Simulation summary

CaZnSe2 in R-3m by r²SCAN (remark: without LO-TO splitting) → highest zone-center phonon 225 cm⁻¹